Calculated properties

HSE06@PBE gives a sheet of MoSe2 (two layers, turned 180°, Se over Se) an ionization potential of 5.44 eV.
r2SCAN gives a 2D sheet of WTe2 (parallel bilayer, Te-on-W stacking) (remark: doubtful) an ionization potential of 4.82 eV.
LDA gives a 2D sheet of ordered In0.5Ga0.5S (double layer, interlayer rotation 180°, S at the In top site) (remark: doubtful) an ionization potential of 6.42 eV.
PBEsol+D3(BJ) gives a 2D sheet of Bi2S3 an ionization potential of 6.25 eV.
r2SCAN+rVV10 predicts that a sheet of BiSbSeTe2 (two layers, turned 180°, Te over Se) (remark: doubtful) has an ionization potential of 5.07 eV.
rVV10 gives a 2D sheet of SnBiSbTe4 (two monolayers stacked with a 180° twist, tellurium above tellurium) (remark: doubtful) an ionization potential of 5.16 eV.
revPBE+D3(BJ) gives a 2D sheet of GaSe (bilayer, one layer rotated by 180°, Se at the hollow site) an ionization potential of 5.30 eV.
LDA+SOC predicts that a 2D sheet of WSSe (double layer, interlayer rotation 180°, Se at the S top site) (remark: doubtful) has an ionization potential of 5.79 eV.
LDA predicts that a 2D sheet of PtTe2 (parallel-stacked bilayer, Te on top of Te) has an ionization potential of 4.72 eV.
HSEsol gives a 2D sheet of ZrS2 (bilayer, 0° twist, S over deeper-lying S) an ionization potential of 6.94 eV.
vdW-DF-cx predicts that a 2D sheet of Bi2Se2Te (two monolayers stacked with a 180° twist, selenium above selenium) has an ionization potential of 5.79 eV.
PBE+D3(BJ) gives a 2D sheet of BiSbTe3 (bilayer, 0° twist, Te over deeper-lying Te) (remark: doubtful) an ionization potential of 4.85 eV.
PBE+D3(BJ) gives a sheet of GeScSbSe4 (two layers, turned 180°, Se over Se) (remark: doubtful) an ionization potential of 4.88 eV.
LDA gives a 2D sheet of Ge2SbBiSe5 (remark: doubtful) an ionization potential of 5.61 eV.
PBE+D3(BJ) gives a 2D sheet of CdF2 (double layer, interlayer rotation 180°, F at the Cd top site) (remark: doubtful) an ionization potential of 8.45 eV.
PBE+D3 gives a 2D sheet of Sb2SeTe2 (parallel bilayer, Te-on-Sb stacking) (remark: doubtful) an ionization potential of 5.29 eV.
LDA predicts that a sheet of MoSSe (remark: doubtful) has an ionization potential of 5.53 eV.
r2SCAN+D3(BJ) gives a sheet of CaCl2 an ionization potential of 8.62 eV.
LDA predicts that a sheet of InS (two layers, turned 180°, S over a hollow) has an ionization potential of 6.27 eV.
PBE+D3(BJ) gives a 2D sheet of MoTe2 (double layer, interlayer rotation 180°, Te at the Mo top site) an ionization potential of 4.68 eV.
PBE+D3(BJ) gives a 2D sheet of BiSbSe2Te an ionization potential of 5.56 eV.
r2SCAN predicts that a sheet of CdI2 (two layers, parallel, I over Cd) has an ionization potential of 6.58 eV.
PBE+D4 gives a 2D sheet of Bi2Se3 (double layer, interlayer rotation 180°, Se at the Bi top site) an ionization potential of 5.65 eV.
LDA+SOC gives a 2D sheet of SiSSe (parallel bilayer, Se-on-S stacking) (remark: doubtful) an ionization potential of 5.97 eV.